## BaBi2Al2O7 in R32, (0001)-plane biaxial strain: -0.75%
DFT (PBEsol) results
remark: without LO-TO splitting
highest Γ-point phonon frequency: 916 1/cm

## Pt6AuSb in Fm-3m
WC results
remark: doubtful: it includes the strain energy of another functional's geometry
ΔHf: -0.09 eV/atom

## Ga5AlP4Sb2 in Pmm2, (001)-plane biaxial strain: +0.75%
DFT (LDA) results
calculated direct gap Eg,dir: 0.286 eV

## CdAl4P4Se in R3m
hybrid DFT (HSE06) results
calculated band gap: 2.26 eV

## Pb4MgS5 in R-3m, at 1 GPa
HISS results
atomic volume: 24.2 Å^3/atom

## Li2CuAsS4 in I-42m
DFT (PBEsol) results
ΔHf: -0.62 eV/atom

## CsKGaCl5 in Imm2
DFT (r2SCAN) results
avg. distance from K to its 10 NNs: 3.572 Å

## CsLi2P in R-3m
LMBJ results
CBM effective mass: 0.38 mₑ